Relaxed structures from a DFT study of NbF5 adsorbed on Si-terminated NbSi2(10-12) precovered with 13.7 F per nm²

They can include metastable forms and reference structures, such as a clean host or a free molecule. Learned potentials proposed many of the starting structures, and made any amorphous part.

A slab (F26Nb28Si60), relaxed in rev-vdW-DF2 with the first 45 atoms held:
114
Lattice="14.3393 0 0 -4.658 10.7008 0 0 0 27.5" pbc="T T F"
Si 10.837 1.617 6
Si 6.56 2.243 6.037
Si -0.275 5.184 6
Si 9.787 5.81 6.037
Si 2.952 8.751 6
Si -1.325 9.377 6.037
Si 13.782 0.504 6.487
Si 2.67 4.071 6.487
Si 5.897 7.638 6.487
Nb 8.364 0.541 6.881
Si 4.105 1.081 6.863
Nb 11.592 4.108 6.881
Si 7.332 4.648 6.863
Nb 0.479 7.674 6.881
Si 10.559 8.215 6.863
Nb 0.284 2.986 7.313
Nb 3.511 6.553 7.313
Nb 6.738 10.12 7.313
Nb 1.702 0.082 7.744
Nb 4.929 3.648 7.744
Nb 8.156 7.215 7.744
Si 9.119 3.031 7.763
Si -1.993 6.598 7.763
Si 1.234 10.165 7.763
Si 12.238 1.901 8.138
Si 1.126 5.468 8.138
Si 4.353 9.035 8.138
Si 6.803 2.023 8.588
Si 2.526 2.649 8.626
Si 10.03 5.59 8.588
Si 5.753 6.216 8.626
Si -1.082 9.157 8.588
Si 8.981 9.783 8.626
Si 9.748 0.911 9.076
Si -1.364 4.478 9.076
Si 1.863 8.045 9.076
Nb 4.331 0.947 9.47
Si 0.071 1.487 9.451
Nb 7.558 4.514 9.47
Si 3.298 5.054 9.451
Nb 10.785 8.081 9.47
Si 6.525 8.621 9.451
Nb 10.589 3.393 9.901
Nb -0.523 6.96 9.901
Nb 2.704 10.526 9.901
Si 5.052 3.377 10.341
Nb 0.888 4.062 10.309
Nb 4.103 7.615 10.252
Nb 11.997 0.476 10.372
Si 8.335 6.977 10.402
Si -2.767 10.561 10.377
Si 0.336 9.44 10.745
Si 8.143 2.371 10.795
Si 11.436 5.887 10.784
Si 5.971 5.975 11.067
Si 9.338 9.527 11.052
Si 1.749 6.58 11.222
Si 2.743 2.381 11.254
Si 12.816 3.082 11.26
Si 4.892 10.113 11.253
Si 5.712 1.27 11.69
Si 8.964 4.879 11.723
Si -2.145 8.463 11.656
Si 10.225 1.729 11.855
Nb 3.552 4.884 11.988
Nb 0.289 1.373 12.058
Si -0.726 5.411 12.084
Nb 6.622 8.409 12.1
Si 2.482 9.008 12.164
Nb 6.587 3.852 12.415
Nb 3.449 0.187 12.497
Nb 9.89 7.46 12.56
Si 4.24 7.247 12.798
Nb 0.096 7.889 12.792
Si 8.02 10.481 12.828
Nb 7.932 0.851 12.875
Si 1.116 3.917 12.901
Nb 11.264 4.533 12.943
F 10.681 2.431 13.354
Si 6.466 6.206 13.502
F 4.524 3.598 13.629
Si -3.903 9.94 13.602
Si 0.59 10.035 14.226
F 9.427 0.034 14.338
Si 4.009 2.002 14.265
Si -0.739 2.097 14.35
Si 5.457 9.23 14.268
F 12.713 3.521 14.436
F 9.022 6.664 14.42
F -2.383 10.065 14.393
F 1.275 6.843 14.49
F 6.733 0.057 14.581
Si 7.965 3.651 14.6
Si -2.802 7.209 14.571
F -1.174 7.604 14.607
F 9.533 4.208 14.692
F 8.327 2.041 14.843
Si 1.491 5.228 14.804
Nb 8.185 8.449 14.762
F 12.355 1.154 14.89
F 11.72 5.602 14.949
F 6.658 6.731 15.135
F 2.766 2.504 15.153
F 4.363 8.443 15.171
F 9.658 9.966 15.214
F 5.21 2.028 15.344
F 2.949 5.229 15.44
F 6.513 9.589 15.565
F 0.134 2.197 15.683
F 0.183 9.748 15.758
F 7.419 4.074 16.039
F 0.457 4.994 15.981
F -3.213 7.763 16.011
F 8.386 8.164 16.61

A slab (F26Nb28Si60), relaxed in rev-vdW-DF2 with the first 45 atoms held:
114
Lattice="14.3393 0 0 -4.658 10.7008 0 0 0 27.5" pbc="T T F"
Si 10.837 1.617 6
Si 6.56 2.243 6.037
Si -0.275 5.184 6
Si 9.787 5.81 6.037
Si 2.952 8.751 6
Si -1.325 9.377 6.037
Si 13.782 0.504 6.487
Si 2.67 4.071 6.487
Si 5.897 7.638 6.487
Nb 8.364 0.541 6.881
Si 4.105 1.081 6.863
Nb 11.592 4.108 6.881
Si 7.332 4.648 6.863
Nb 0.479 7.674 6.881
Si 10.559 8.215 6.863
Nb 0.284 2.986 7.313
Nb 3.511 6.553 7.313
Nb 6.738 10.12 7.313
Nb 1.702 0.082 7.744
Nb 4.929 3.648 7.744
Nb 8.156 7.215 7.744
Si 9.119 3.031 7.763
Si -1.993 6.598 7.763
Si 1.234 10.165 7.763
Si 12.238 1.901 8.138
Si 1.126 5.468 8.138
Si 4.353 9.035 8.138
Si 6.803 2.023 8.588
Si 2.526 2.649 8.626
Si 10.03 5.59 8.588
Si 5.753 6.216 8.626
Si -1.082 9.157 8.588
Si 8.981 9.783 8.626
Si 9.748 0.911 9.076
Si -1.364 4.478 9.076
Si 1.863 8.045 9.076
Nb 4.331 0.947 9.47
Si 0.071 1.487 9.451
Nb 7.558 4.514 9.47
Si 3.298 5.054 9.451
Nb 10.785 8.081 9.47
Si 6.525 8.621 9.451
Nb 10.589 3.393 9.901
Nb -0.523 6.96 9.901
Nb 2.704 10.526 9.901
Nb 11.988 0.47 10.241
Nb 4.092 7.603 10.245
Si 5.1 3.402 10.332
Nb 0.908 4.055 10.314
Si 8.313 7.019 10.398
Si -2.804 10.537 10.402
Si 8.229 2.303 10.69
Si 11.462 5.879 10.728
Si 0.35 9.456 10.748
Si 1.749 6.63 11.129
Si 2.785 2.411 11.165
Si 12.875 3.039 11.231
Si 5.998 6.026 11.204
Si 9.212 9.557 11.245
Si 4.937 10.161 11.26
Si 5.713 1.33 11.644
Si 8.981 4.915 11.645
Si -2.136 8.414 11.675
Nb 3.557 4.923 11.99
Si 10.453 1.807 12.087
Si 2.531 8.966 12.093
Nb 0.269 1.329 12.197
Si -0.694 5.495 12.185
Nb 6.678 8.464 12.155
Nb 6.59 3.784 12.384
Nb 3.446 0.24 12.471
Nb 9.852 7.322 12.474
Si 12.305 0.179 12.78
Nb 7.952 0.825 12.806
Nb 11.254 4.368 12.794
Si 4.322 7.323 12.792
Nb 0.166 8.005 12.846
Si 1.275 3.837 12.865
Si 8.904 3.133 13.38
F 4.64 3.686 13.588
Si 3.188 2.456 13.73
Si 1.904 6.203 13.667
F 6.734 5.231 14.096
Si -2.498 6.555 14.06
Si 7.224 6.878 14.141
F 9.882 8.875 14.193
Si -3.861 10.461 14.203
F 9.292 0.078 14.422
F 12.493 3.588 14.41
F 8.845 6.523 14.387
Si 5.61 9.379 14.426
F -2.268 9.969 14.371
Si -0.749 2.283 14.494
Si 0.397 10.628 14.519
F 6.634 0.535 14.585
F 9.731 3.874 14.639
F -1.169 7.478 14.559
F 0.849 9.029 14.811
F 4.469 8.463 15.158
F 12.565 1.374 15.349
F 3.072 2.755 15.307
F 2.12 6.008 15.257
F 0.215 2.919 15.609
F 11.359 6.265 15.575
F 6.563 9.766 15.649
F 0.516 0.076 15.748
F 6.807 7.049 15.689
F 6.264 3.042 15.762
F 4.572 0.324 15.989
F 4.691 5.108 16.228
F 7.79 4.632 17.137
Nb 5.982 4.241 17.225
F 5.457 2.833 18.29
F 5.774 5.464 18.624

A slab (F26Nb28Si60), relaxed in rev-vdW-DF2 with the first 45 atoms held:
114
Lattice="14.3393 0 0 -4.658 10.7008 0 0 0 27.5" pbc="T T F"
Si 10.837 1.617 6
Si 6.56 2.243 6.037
Si -0.275 5.184 6
Si 9.787 5.81 6.037
Si 2.952 8.751 6
Si -1.325 9.377 6.037
Si 13.782 0.504 6.487
Si 2.67 4.071 6.487
Si 5.897 7.638 6.487
Nb 8.364 0.541 6.881
Si 4.105 1.081 6.863
Nb 11.592 4.108 6.881
Si 7.332 4.648 6.863
Nb 0.479 7.674 6.881
Si 10.559 8.215 6.863
Nb 0.284 2.986 7.313
Nb 3.511 6.553 7.313
Nb 6.738 10.12 7.313
Nb 1.702 0.082 7.744
Nb 4.929 3.648 7.744
Nb 8.156 7.215 7.744
Si 9.119 3.031 7.763
Si -1.993 6.598 7.763
Si 1.234 10.165 7.763
Si 12.238 1.901 8.138
Si 1.126 5.468 8.138
Si 4.353 9.035 8.138
Si 6.803 2.023 8.588
Si 2.526 2.649 8.626
Si 10.03 5.59 8.588
Si 5.753 6.216 8.626
Si -1.082 9.157 8.588
Si 8.981 9.783 8.626
Si 9.748 0.911 9.076
Si -1.364 4.478 9.076
Si 1.863 8.045 9.076
Nb 4.331 0.947 9.47
Si 0.071 1.487 9.451
Nb 7.558 4.514 9.47
Si 3.298 5.054 9.451
Nb 10.785 8.081 9.47
Si 6.525 8.621 9.451
Nb 10.589 3.393 9.901
Nb -0.523 6.96 9.901
Nb 2.704 10.526 9.901
Nb 11.977 0.478 10.282
Si 5.061 3.391 10.342
Nb 0.885 4.066 10.303
Nb 4.1 7.624 10.349
Si 8.364 6.953 10.384
Si -2.802 10.563 10.392
Si 0.322 9.439 10.733
Si 8.206 2.333 10.808
Si 11.442 5.891 10.766
Si 6.016 5.968 11.048
Si 12.815 3.107 11.243
Si 1.752 6.58 11.233
Si 9.2 9.525 11.163
Si 4.914 10.082 11.232
Si 2.738 2.391 11.278
Si 5.735 1.279 11.681
Si 8.993 4.846 11.717
Si -2.15 8.46 11.651
Si 10.297 1.647 11.979
Nb 3.582 4.898 11.992
Nb 0.251 1.387 12.065
Si -0.702 5.422 12.054
Nb 6.757 8.394 12.056
Si 2.388 9.094 12.085
Nb 6.627 3.818 12.399
Nb 3.448 0.187 12.488
Nb 9.903 7.417 12.543
Si 12.352 0.248 12.77
Nb 0.078 7.893 12.8
Nb 7.939 0.797 12.912
Si 1.156 3.91 12.886
Nb 11.313 4.595 12.949
Si 4.427 7.298 12.941
F 10.69 2.588 13.395
Si 6.446 6.167 13.489
Si -3.95 9.916 13.502
F 4.568 3.605 13.613
Si 5.943 9.932 13.868
Si 4.046 2.012 14.237
Si 0.551 10.038 14.238
F 3.741 7.826 14.34
F -1.51 3.595 14.414
F 9.025 6.578 14.415
F -2.477 10.094 14.365
Si -0.66 2.138 14.452
F 1.227 6.817 14.467
F 4.466 10.348 14.495
F 6.667 0.092 14.591
Si 7.97 3.569 14.619
Si -2.83 7.225 14.584
F -1.202 7.622 14.622
Nb 8.129 8.323 14.725
F 8.427 1.962 14.828
F 9.482 4.199 14.798
Si 1.469 5.215 14.813
F 11.696 5.618 14.984
F 2.806 2.526 15.116
F 6.654 6.71 15.127
F 9.472 9.931 15.056
F 12.5 1.341 15.246
F 5.229 2.034 15.333
F 2.951 5.234 15.389
F 6.588 9.686 15.439
F 0.342 2.335 15.681
F 0.136 9.747 15.765
F 7.322 3.903 16.04
F 0.475 5.019 16.027
F -3.257 7.807 16.01
F 8.303 8.052 16.583

A slab (F26Nb28Si60), relaxed in rev-vdW-DF2 with the first 45 atoms held:
114
Lattice="14.3393 0 0 -4.658 10.7008 0 0 0 27.5" pbc="T T F"
Si 10.837 1.617 6
Si 6.56 2.243 6.037
Si -0.275 5.184 6
Si 9.787 5.81 6.037
Si 2.952 8.751 6
Si -1.325 9.377 6.037
Si 13.782 0.504 6.487
Si 2.67 4.071 6.487
Si 5.897 7.638 6.487
Nb 8.364 0.541 6.881
Si 4.105 1.081 6.863
Nb 11.592 4.108 6.881
Si 7.332 4.648 6.863
Nb 0.479 7.674 6.881
Si 10.559 8.215 6.863
Nb 0.284 2.986 7.313
Nb 3.511 6.553 7.313
Nb 6.738 10.12 7.313
Nb 1.702 0.082 7.744
Nb 4.929 3.648 7.744
Nb 8.156 7.215 7.744
Si 9.119 3.031 7.763
Si -1.993 6.598 7.763
Si 1.234 10.165 7.763
Si 12.238 1.901 8.138
Si 1.126 5.468 8.138
Si 4.353 9.035 8.138
Si 6.803 2.023 8.588
Si 2.526 2.649 8.626
Si 10.03 5.59 8.588
Si 5.753 6.216 8.626
Si -1.082 9.157 8.588
Si 8.981 9.783 8.626
Si 9.748 0.911 9.076
Si -1.364 4.478 9.076
Si 1.863 8.045 9.076
Nb 4.331 0.947 9.47
Si 0.071 1.487 9.451
Nb 7.558 4.514 9.47
Si 3.298 5.054 9.451
Nb 10.785 8.081 9.47
Si 6.525 8.621 9.451
Nb 10.589 3.393 9.901
Nb -0.523 6.96 9.901
Nb 2.704 10.526 9.901
Nb 11.994 0.467 10.241
Nb 4.089 7.598 10.246
Si 5.107 3.4 10.328
Nb 0.911 4.055 10.302
Si 8.314 7.021 10.402
Si -2.813 10.533 10.391
Si 8.23 2.297 10.685
Si 11.456 5.878 10.726
Si 0.358 9.442 10.738
Si 1.749 6.612 11.13
Si 2.811 2.424 11.158
Si 12.874 3.045 11.245
Si 6.012 6.037 11.19
Si 9.21 9.565 11.261
Si 4.937 10.163 11.262
Si 5.702 1.331 11.649
Si 8.977 4.92 11.644
Si -2.136 8.406 11.669
Nb 3.584 4.901 12.015
Si 10.451 1.813 12.095
Si 2.527 8.973 12.094
Nb 0.286 1.347 12.246
Si -0.717 5.497 12.179
Nb 6.68 8.468 12.16
Nb 3.427 0.209 12.44
Nb 6.565 3.794 12.401
Nb 9.849 7.328 12.48
Si 12.267 0.214 12.787
Nb 7.948 0.833 12.807
Si 1.224 3.939 12.839
Nb 11.242 4.374 12.795
Si 4.317 7.347 12.793
Nb 0.171 8 12.844
Si 8.889 3.138 13.383
F 4.784 3.91 13.505
Si 2.737 2.265 13.713
Si 1.987 6.271 13.692
F 6.806 5.269 14.114
Si -2.496 6.554 14.069
Si 7.257 6.905 14.165
F 9.816 8.874 14.219
Si -3.884 10.436 14.216
F -2.307 9.878 14.321
F 9.277 0.071 14.423
F 12.422 3.559 14.429
F 8.881 6.552 14.401
Si 5.616 9.386 14.435
Si -0.785 2.285 14.521
Si 0.363 10.663 14.503
F 6.608 0.552 14.573
F 9.708 3.901 14.634
F -1.145 7.446 14.563
F 0.812 9.061 14.8
F 2.96 2.738 15.235
F 4.488 8.46 15.174
F 2.176 6.047 15.28
F 12.589 1.365 15.424
F 0.184 2.983 15.597
F 11.358 6.28 15.585
F 6.309 3.044 15.707
F 6.848 7.09 15.712
F 6.562 9.794 15.655
F 0.564 0.074 15.766
F 4.536 0.367 15.97
F 4.703 5.09 16.211
Nb 5.953 4.169 17.21
F 7.754 4.598 17.205
F 5.399 2.703 18.179
F 5.681 5.306 18.671

A slab (F26Nb28Si60), relaxed in rev-vdW-DF2 with the first 45 atoms held:
114
Lattice="14.3393 0 0 -4.658 10.7008 0 0 0 27.5" pbc="T T F"
Si 10.837 1.617 6
Si 6.56 2.243 6.037
Si -0.275 5.184 6
Si 9.787 5.81 6.037
Si 2.952 8.751 6
Si -1.325 9.377 6.037
Si 13.782 0.504 6.487
Si 2.67 4.071 6.487
Si 5.897 7.638 6.487
Nb 8.364 0.541 6.881
Si 4.105 1.081 6.863
Nb 11.592 4.108 6.881
Si 7.332 4.648 6.863
Nb 0.479 7.674 6.881
Si 10.559 8.215 6.863
Nb 0.284 2.986 7.313
Nb 3.511 6.553 7.313
Nb 6.738 10.12 7.313
Nb 1.702 0.082 7.744
Nb 4.929 3.648 7.744
Nb 8.156 7.215 7.744
Si 9.119 3.031 7.763
Si -1.993 6.598 7.763
Si 1.234 10.165 7.763
Si 12.238 1.901 8.138
Si 1.126 5.468 8.138
Si 4.353 9.035 8.138
Si 6.803 2.023 8.588
Si 2.526 2.649 8.626
Si 10.03 5.59 8.588
Si 5.753 6.216 8.626
Si -1.082 9.157 8.588
Si 8.981 9.783 8.626
Si 9.748 0.911 9.076
Si -1.364 4.478 9.076
Si 1.863 8.045 9.076
Nb 4.331 0.947 9.47
Si 0.071 1.487 9.451
Nb 7.558 4.514 9.47
Si 3.298 5.054 9.451
Nb 10.785 8.081 9.47
Si 6.525 8.621 9.451
Nb 10.589 3.393 9.901
Nb -0.523 6.96 9.901
Nb 2.704 10.526 9.901
Nb 11.992 0.467 10.241
Nb 4.088 7.599 10.246
Si 5.106 3.4 10.326
Nb 0.913 4.054 10.307
Si 8.312 7.021 10.403
Si -2.813 10.534 10.392
Si 8.231 2.296 10.685
Si 11.458 5.878 10.726
Si 0.356 9.448 10.728
Si 1.751 6.617 11.123
Si 2.813 2.42 11.152
Si 12.874 3.042 11.244
Si 6.007 6.038 11.192
Si 9.207 9.562 11.262
Si 4.934 10.162 11.265
Si 5.703 1.328 11.647
Si 8.986 4.917 11.64
Si -2.143 8.407 11.665
Nb 3.582 4.9 12.018
Si 10.451 1.813 12.097
Si 2.527 8.976 12.094
Nb 0.282 1.342 12.242
Si -0.712 5.503 12.188
Nb 6.675 8.464 12.163
Nb 3.425 0.214 12.444
Nb 6.576 3.796 12.39
Nb 9.848 7.326 12.481
Si 12.268 0.209 12.789
Nb 7.942 0.837 12.814
Si 1.225 3.916 12.847
Nb 11.25 4.375 12.798
Si 4.306 7.346 12.801
Nb 0.159 8.012 12.828
Si 8.892 3.141 13.386
F 4.792 3.868 13.486
Si 2.79 2.296 13.702
Si 1.939 6.244 13.657
F 6.809 5.243 14.117
Si -2.487 6.564 14.065
Si 7.247 6.879 14.176
F 9.812 8.871 14.22
Si -3.889 10.434 14.215
F -2.311 9.879 14.31
F 9.26 0.064 14.424
F 12.446 3.569 14.432
F 8.881 6.538 14.385
Si 5.604 9.379 14.442
Si -0.771 2.286 14.521
Si 0.367 10.631 14.498
F 6.581 0.589 14.592
F 9.719 3.901 14.634
F -1.142 7.467 14.557
F 0.872 9.039 14.765
F 4.477 8.453 15.178
F 3.043 2.807 15.251
F 1.98 6.111 15.261
F 12.596 1.372 15.422
F 0.216 2.967 15.592
F 11.371 6.284 15.58
F 6.867 7.109 15.712
F 6.548 9.805 15.656
F 0.567 0.072 15.766
F 4.495 5.256 15.823
F 4.485 0.259 15.96
F 5.719 3.002 16.033
Nb 4.446 3.888 17.122
F 2.699 4.405 17.5
F 4.065 2.232 17.895
F 5.46 4.661 18.444
